formula & space group & method & remark & formation energy referenced to the P$\bar{3}$m1 phases of KRhSe$_{2}$ and KRhS$_{2}$ [meV atom⁻¹] \\
\hline
monoclinic K$_{2}$Rh$_{2}$Se$_{3}$S & Cm, monoclinic & rVV10 & doubtful: it includes the strain energy of another functional's geometry & 8.238 \\